First-principles data

Crystal, Case, Theory, Remark, Core-level O 1s binding-energy shift (relative to its element's mean in the defect-free film) [eV]
underdense amorphous InGaZnO4 of density 4.75 g/cm³, "O atom (of a hydroxyl; neighbours Zn at 2.11 Å (which has 3 O), In at 2.16 Å (5 O), Ga at 2.28 Å (5 O); H at 0.965 Å; 0.97 Å from the defect) at interstitial H (charge -1; as a hydroxyl; nearest metals Zn at 2.6 Å, In at 2.7 Å, Ga at 2.7 Å, Zn at 2.8 Å and Ga at 2.9 Å)", r²SCAN ΔSCF, "a learned potential made the glass; metals trap two of the electrons, and in HSE06 such forms are almost never as stable as charge +1; includes a lasting rearrangement of the glass; without the cell's charged background, about 0.2 eV higher per unit of positive charge", 1.27